Si(001)-(2×1):H surface, apart from the reacting sites, reaction GeH3CH3(g) → GeH2CH3* + H* (dissociative adsorption) at the two atoms of one dimer (bare Si and bare Si), in-plane supercell area 2.36 nm²; r2SCAN+rVV10; zero-point energy correction to the activation energy from the adsorbed state: -0.02 eV; ZPE correction to the transition state energy, referenced to the separated reactants: 0.00 eV; ZPE(adsorbed state before reaction) − ZPE(separated reactants): 0.02 eV; zero-point energy correction to the reaction energy from the separated reactants to the product: 0.05 eV
amorphous SiO2 film surface with an areal OH density of 4.1/nm², reaction O-H* + GaMe3 → O-GaMe2* + CH4 (GaMe3 = trimethylgallium), lateral cell area 1.45 nm², under 10 Pa of gas; transition-state theory on rev-vdW-DF2//r2SCAN+rVV10 (remark: this method missed its lab check on sticking probabilities; one patch of a glass that a learned potential made; the slab has a lower form); Arrhenius activation energy of the reaction from the adsorbed state at 250 °C: 0.13 eV; log k (base 10, k in s⁻¹) for the surface reaction from the adsorbed state at 250 °C: 11.5; log10 of the backward rate constant (s⁻¹) at 250 °C: -1.4; log10 of the reactive sticking coefficient at 250 °C: -2.1
Ru(0001) surface with a 1/4 ML p(2×2) oxygen adlayer in hcp hollow sites, C atom (in C9H9O3Ru; bonded to 2 H and C, and to Ru of the surface) of the adsorbed product of the step Ru(dmbd)(CO)3 → C9H9O3Ru* + H* (Ru(dmbd)(CO)3 dissociates at a C-H bond of one of the diene's methyls; dmbd = 2,3-dimethylbutadiene), surface coverage 0.99 nm⁻²; r2SCAN ΔSCF on r2SCAN+rVV10 geometries (remark: not checked against measurements; the product may have lower forms); core-level C 1s binding-energy shift (relative to C bonded to 2 H, C and Ru in gaseous Ru(dmbd)(CO)3, after adding the adsorbate-free surface's work function): -1.53 eV; initial-state part of the C 1s shift (relative to C bonded to 2 H, C and Ru in gaseous Ru(dmbd)(CO)3, after adding the adsorbate-free surface's work function): 0.72 eV; final-state (screening) part of the C 1s shift (relative to C bonded to 2 H, C and Ru in gaseous Ru(dmbd)(CO)3, after adding the adsorbate-free surface's work function): -2.25 eV
CuAl in C2/m, Ti on Cu's site, the 2a Cu site, cell with β = 125°; r2SCAN + defect scattering theory (remark: not checked against measurements); orientationally averaged specific residual resistivity (dilute limit): 28.1 μΩ cm per at.%; dρ_0,a/dc (c → 0): 36.1 μΩ cm per at.%; b-axis residual resistivity per atomic percent in the dilute limit: 22.2 μΩ cm per at.%; c-axis residual resistivity per atomic percent in the dilute limit: 25.8 μΩ cm per at.%
hydroxylated α-Al2O3(0001), with 15.3 bridging OH per nm², Al atom (bonded to 3 C, and to O of the surface) of intact adsorbed AlEt3, coverage 0.73 per nm²; r2SCAN+rVV10; Al-C bond length (min): 2.00 Å; largest bond length d(Al–C): 2.01 Å; Al–O bond length to the surface: 1.94 Å; height h above the top non-H atom of the adsorbate-free slab: 2.1 Å
diamond-cubic Ge in Fd-3m, Cr at an interstitial site, minimum-energy geometry along the jump path; r²SCAN (remark: this method missed its lab check); V_rel (q = +1, EF = VBM): 13.5 Å³; relaxation volume for q = +1, EF at the CBM: 21.0 Å³
m-HfO2, complex formed by an O-site vacancy and H at an interstitial site, charge -1, at a 4-fold site of O, C1 symmetry, local vibrational mode: the highest of 3; PBEsol at r2SCAN's lattice; harmonic vibrational wavenumber: 1417 cm^-1
a-InGaZnO4 (cooling rate 270 K/ps), In atom (bonded to 6 O; 3.67 Å from the defect) at an O vacancy (charge +2; the missing O was bonded to 1 In, 1 Ga and 2 Zn; nearest metals In at 2.4 Å, Zn at 2.4 Å, Ga at 2.6 Å, Zn at 3.0 Å and Zn at 3.2 Å); LAK on r2SCAN geometries (remark: such values missed their lab check, which had only other elements; a learned potential made the glass); ¹¹⁵In C_Q: 97 MHz